First-principles data

1. amorphous InGaZnO₄, Zn atom (bonded to 4 O and 1 H; to 4 O without the defect; 1.82 Å from the defect) at an O vacancy holding one H (charge +1; as H on metal; the missing O was bonded to 1 Ga and 2 Zn; nearest metals Zn at 1.8 Å, Zn at 2.6 Å, Ga at 3.5 Å, Zn at 3.6 Å and Zn at 3.6 Å): r2SCAN (remark: such values missed their lab check; a learned potential made the glass; includes a lasting rearrangement of the glass) C_Q(⁶⁷Zn) -19.6 MHz, EFG asymmetry parameter η 0.19